First-principles data

compound; space group; case; method; result
monoclinic PdGeO4; No. 12; p-type conduction; HSE06+SOC; "Seebeck coefficient at 300 K (doping 1e+18 per cm³) 692 μV/K; Seebeck coefficient at 300 K (doping 1e+19 per cm³) 494 μV/K; Seebeck coefficient at 300 K (doping 1e+20 per cm³) 300 μV/K; Seebeck coefficient at 300 K (doping 1e+21 per cm³) 128 μV/K"
LaYO3; P21/m; electrons; r²SCAN+SOC; "Seebeck coefficient at 300 K (doping 1e+18 per cm³) -439 μV/K; Seebeck coefficient at 300 K (doping 1e+19 per cm³) -246 μV/K; Seebeck coefficient at 300 K (doping 1e+20 per cm³) -88 μV/K; Seebeck coefficient at 300 K (doping 1e+21 per cm³) -20 μV/K"
BiPO4; P21/m; electrons; r²SCAN+SOC; "Seebeck coefficient at 300 K (doping 1e+18 per cm³) -684 μV/K; Seebeck coefficient at 300 K (doping 1e+19 per cm³) -486 μV/K; Seebeck coefficient at 300 K (doping 1e+20 per cm³) -294 μV/K; Seebeck coefficient at 300 K (doping 1e+21 per cm³) -125 μV/K"
tetragonal Ag3SbO4; No. 91; CB electrons; HSE06+SOC; "Seebeck coefficient at 300 K (doping 1e+18 per cm³) -360 μV/K; Seebeck coefficient at 300 K (doping 1e+19 per cm³) -174 μV/K; Seebeck coefficient at 300 K (doping 1e+20 per cm³) -50 μV/K"